Compound, Symmetry, Method, B0 [GPa]
In₄SnS₈, R3m, r2SCAN meta-GGA, 56
C₇H₇NO₃, P1̄, r²SCAN+rVV10, 13